Calculations on the reaction HfCl4 → HfCl3* + Cl* at a full inhibitor layer of 1-hexyne (bound by BuCCH + OH* → C6H9* + H2O; 5.0 per nm²), less one molecule per cell, on amorphous HfO2 with 6.7 OH per nm² (1.19 nm² cell, gas at 10 Pa) with transition-state theory on HSE06-D3(BJ)//r2SCAN+rVV10 (remark: not checked against measurements; from a constrained structure, not a true saddle; one patch of a glass that a learned potential made; the product can fall back, so it assumes a further step that takes 1 s; the top may be a constrained point on the way into the layer; with estimated vibrations) yield a log10 of the net rate per site in s⁻¹ at 150 °C, ignoring competing reactions of 2.3, a log10 of the net rate per site in s⁻¹ at 250 °C, ignoring competing reactions of 1.4 and a log10 of the net rate per site in s⁻¹ at 350 °C, ignoring competing reactions of -0.8.